{"compound": "bare α-Al2O3(0001)", "system": "ordered monolayer of the carboxylic acid C13H23F3O2 (R-COOH → RCOO* + H*, R = 12,12,12-trifluorododecyl, H* on a surface anion), 3.83 molecules per nm², 3 per cell", "method": "BEEF-vdW on rev-vdW-DF2 geometries", "remark": "not checked against measurements; includes a rearrangement of the surface; a surface atom has sunk, which raises the work function, and another form may be as low", "energy of reaction per attached molecule starting from the unfunctionalised substrate and the gas (negative if downhill) [eV]": -3.05}
{"compound": "bare Ru(0001)", "system": "ordered monolayer of the thiol C11H22S (R-SH → RS* + ½ H2, R = undec-10-enyl), 4.54 molecules per nm², 2 per cell", "method": "BEEF-vdW on rev-vdW-DF2 geometries", "remark": "not checked against measurements", "energy of reaction per attached molecule starting from the unfunctionalised substrate and the gas (negative if downhill) [eV]": -2.31, "φ (uncoated substrate) [eV]": 5.23}
{"compound": "adsorbate-free GaN(10-10)", "system": "ordered monolayer of the thiol C18H38S (R-SH → RS* + H*, R = octadecyl, H* on a surface anion), 2.43 molecules per nm², 2 per cell", "method": "r2SCAN+rVV10 on rev-vdW-DF2 geometries", "remark": "not checked against measurements", "energy of reaction per attached molecule starting from the unfunctionalised substrate and the gas (negative if downhill) [eV]": -4.32}
{"compound": "clean tungsten (110) surface", "system": "ordered monolayer of the alkyne C12H5F17 (R-C≡CH → RCC* + ½ H2, R = 1H,1H,2H,2H-perfluorodecyl), 2.83 molecules per nm², 1 per cell", "method": "BEEF-vdW on rev-vdW-DF2 geometries", "remark": "not checked against measurements", "energy of reaction per attached molecule starting from the unfunctionalised substrate and the gas (negative if downhill) [eV]": -4.18, "φ (uncoated substrate) [eV]": 5.07}
{"compound": "bare Cu(111)", "system": "ordered monolayer of the alkyne C20H38 (R-C≡CH → RCC* + ½ H2, R = octadecyl), 3.64 molecules per nm², 1 per cell", "method": "r2SCAN+rVV10 on rev-vdW-DF2 geometries", "remark": "not checked against measurements", "energy of reaction per attached molecule starting from the unfunctionalised substrate and the gas (negative if downhill) [eV]": -2.48, "φ (uncoated substrate) [eV]": 4.95}
{"compound": "pristine anatase TiO2(101)", "system": "ordered monolayer of the thiol C12H10S (R-SH → RS* + H*, R = biphenyl-4-yl, H* on a surface anion), 2.58 molecules per nm², 1 per cell", "method": "BEEF-vdW on rev-vdW-DF2 geometries", "remark": "not checked against measurements", "energy of reaction per attached molecule starting from the unfunctionalised substrate and the gas (negative if downhill) [eV]": -0.79}
{"compound": "bare monoclinic HfO2(001)", "system": "ordered monolayer of the phosphonic acid C11H25O4P (R-PO(OH)2 → RPO3H* + H*, R = 11-hydroxyundecyl, H* on a surface anion), 3.79 molecules per nm², 1 per cell", "method": "optB88-vdW on rev-vdW-DF2 geometries", "remark": "not checked against measurements; includes a rearrangement of the surface", "energy of reaction per attached molecule starting from the unfunctionalised substrate and the gas (negative if downhill) [eV]": -4.89}
{"compound": "adsorbate-free AlN(10-10)", "system": "ordered monolayer of the thiol C12H26S (R-SH → RS* + H*, R = dodecyl, H* on a surface anion), 3.24 molecules per nm², 1 per cell", "method": "BEEF-vdW on rev-vdW-DF2 geometries", "remark": "not checked against measurements", "energy of reaction per attached molecule starting from the unfunctionalised substrate and the gas (negative if downhill) [eV]": -3.65}
{"compound": "clean gold (111) surface", "system": "ordered monolayer of the thiol C18H38S (R-SH → RS* + ½ H2, R = octadecyl), 5.49 molecules per nm², 2 per cell", "method": "rev-vdW-DF2", "remark": "not checked against measurements; without the metal adatoms that real thiolates bind; without the herringbone reconstruction", "energy of reaction per attached molecule starting from the unfunctionalised substrate and the gas (negative if downhill) [eV]": -1.91, "area-normalized reaction energy with respect to the uncoated substrate and the vapor (negative values favorable) [eV/nm²]": -10.5}
{"compound": "clean tantalum (110) surface", "system": "ordered monolayer of the phosphonic acid C18H39O3P (R-PO(OH)2 → RPO3H* + ½ H2, R = octadecyl), 4.35 molecules per nm², 1 per cell", "method": "BEEF-vdW on rev-vdW-DF2 geometries", "remark": "not checked against measurements", "energy of reaction per attached molecule starting from the unfunctionalised substrate and the gas (negative if downhill) [eV]": -3.90, "φ (uncoated substrate) [eV]": 5.01}
{"compound": "clean cobalt (0001) surface", "system": "ordered monolayer of the amine C6H7N (R-NH2 → RNH2*, R = phenyl), 3.81 molecules per nm², 2 per cell", "method": "r2SCAN+rVV10 on rev-vdW-DF2 geometries", "remark": "not checked against measurements", "energy of reaction per attached molecule starting from the unfunctionalised substrate and the gas (negative if downhill) [eV]": -1.13, "φ (uncoated substrate) [eV]": 5.11}
{"compound": "silanol-terminated (101) alpha-cristobalite SiO2 with 4.9 Q³ Si-OH sites per nm²", "system": "ordered monolayer of the aminosilane C16H37NSi (O-H* + R-SiMe2(NMe2) → O-SiMe2R* + HNMe2, R = dodecyl), 2.45 molecules per nm², 2 per cell", "method": "r2SCAN+rVV10 on rev-vdW-DF2 geometries", "remark": "not checked against measurements", "energy of reaction per attached molecule starting from the unfunctionalised substrate and the gas (negative if downhill) [eV]": -1.59}